Computed values

The (11-20) surface of TiPt3Si6 (P3m1) (5.7 Å film) was studied in PBEsol, where its average DOS within approximately ±0.2 eV of the Fermi level equals 0.443 states/eV per atom.
IrPd2Sn4 (R-3m, #166) was studied in r²SCAN+SOC, where its average DOS within approximately ±0.2 eV of the Fermi level equals 0.332 states/eV per atom.
ScCoCuIn(110) (F-43m, #216) (thickness t = 8.8 Å) was studied in r2SCAN, where its average DOS within approximately ±0.2 eV of the Fermi level equals 0.563 states/eV per atom, its spin polarization near the Fermi level equals -8.96 % and its largest local spin magnetic moment μ_spin equals 1.507 μ_B.
Within r²SCAN+SOC, Y2Pt2In3(100) (C2/m, #12) (thickness t = 9.5 Å) is found to have an average DOS within approximately ±0.2 eV of the Fermi level of 0.621 states/eV per atom.
NiAuSn6(11-20) (R-3, #148) (thickness t = 12.7 Å) was studied in SOGGA, where its average DOS within approximately ±0.2 eV of the Fermi level equals 0.486 states/eV per atom.
The (110) surface of CrTiZrN3 (I4mm) (6.5 Å film) was studied in HSE06, where its average DOS within approximately ±0.2 eV of the Fermi level equals 0.098 states/eV per atom, its spin polarization near the Fermi level equals -29.25 % and its largest local spin magnetic moment μ_spin equals 3.140 μ_B.
Within PBEsol, Pd3Bi(100) (Pmma, #51) (thickness t = 7.0 Å) is found to have an average DOS within approximately ±0.2 eV of the Fermi level of 0.606 states/eV per atom.
Within r²SCAN+SOC, the (110) surface of Pd2Ag2Al (I4/mmm) (4.1 Å film) (remark: doubtful) is found to have an average DOS within approximately ±0.2 eV of the Fermi level of 0.383 states/eV per atom.
Zr3Pd2Al(110) (P4/mmm, #123) (thickness t = 8.5 Å) was studied in HSE06, where its average DOS within approximately ±0.2 eV of the Fermi level equals 0.915 states/eV per atom.
Within HSEsol, CaMn4Ge6(001) (I-42m, #121) (thickness t = 4.4 Å) is found to have an average DOS within approximately ±0.2 eV of the Fermi level of 0.311 states/eV per atom, a spin polarization near the Fermi level of -24.75 % and a largest local spin magnetic moment μ_spin of 3.730 μ_B.
Within r2SCAN, TiTaMn(100) (I4mm, #107) (thickness t = 10.6 Å) is found to have an average DOS within approximately ±0.2 eV of the Fermi level of 0.679 states/eV per atom, a spin polarization near the Fermi level of 8.10 % and a largest local spin magnetic moment μ_spin of 4.163 μ_B.
A thin (010)-oriented layer of InPd4Sb3 (thickness ≈ 11 Å, indices referred to the ordered cell) was studied in HISS+SOC (remark: doubtful: the cells may differ in a second way, such as a distortion that only some of them made, so their differences needn't come from the stated change), where its average DOS within approximately ±0.2 eV of the Fermi level equals 0.471 states/eV per atom.
Within AM05, Ti4Ta2C5(110) (C2/m, #12) (thickness t = 13.3 Å) is found to have an average DOS within approximately ±0.2 eV of the Fermi level of 0.433 states/eV per atom.
Within PBEsol, Y3NiGa3Sn2 (P-62m, #189) is found to have an average DOS within approximately ±0.2 eV of the Fermi level of 0.484 states/eV per atom, a VRH shear modulus G of 39.64 GPa, a VRH Young's modulus of 101.5 GPa, a C11 of 109.5 GPa, a C12 of 62.95 GPa and a C13 of 50.18 GPa.
Within LDA, Y3RhNi(010) (P21/m, #11) (thickness t = 3.9 Å) is found to have an average DOS within approximately ±0.2 eV of the Fermi level of 0.673 states/eV per atom.
Within LDA, TaMo(100) (P4/nmm, #129) (thickness t = 9.6 Å) (remark: doubtful) is found to have an average DOS within approximately ±0.2 eV of the Fermi level of 0.962 states/eV per atom.
SrMgAg5(100) (I-4m2, #119) (thickness t = 7.2 Å) was studied in MS-B86bl (remark: doubtful), where its average DOS within approximately ±0.2 eV of the Fermi level equals 0.364 states/eV per atom.
Within r²SCAN+rVV10, Au2Cu3 (R-3m, #166) is found to have an average DOS within approximately ±0.2 eV of the Fermi level of 0.281 states/eV per atom.
CuNi3Sn2Sb(010) (Cm, #8) (thickness t = 4.0 Å) was studied in BEEF-vdW, where its average DOS within approximately ±0.2 eV of the Fermi level equals 0.881 states/eV per atom.
Fe2Ni5(100) (C2/c, #15) (thickness t = 10.9 Å) was studied in HSE12s, where its average DOS within approximately ±0.2 eV of the Fermi level equals 0.235 states/eV per atom, its spin polarization near the Fermi level equals -14.10 % and its largest local spin magnetic moment μ_spin equals 3.576 μ_B.
Within HSE06, Ag2PO4(001) (Fddd, #70) (thickness t = 14.8 Å) is found to have an average DOS within approximately ±0.2 eV of the Fermi level of 0.319 states/eV per atom.
LaBi3(100) (I4/mmm, #139) (thickness t = 7.1 Å) was studied in PBEsol (remark: doubtful), where its average DOS within approximately ±0.2 eV of the Fermi level equals 0.633 states/eV per atom.
Within HSE06, MgPt2Al(100) (I4/mmm, #139) (thickness t = 10.2 Å) is found to have an average DOS within approximately ±0.2 eV of the Fermi level of 0.342 states/eV per atom.
Ta6Ru7(10-11) (R-3m, #166) (thickness t = 13.1 Å) was studied in WC, where its average DOS within approximately ±0.2 eV of the Fermi level equals 0.965 states/eV per atom.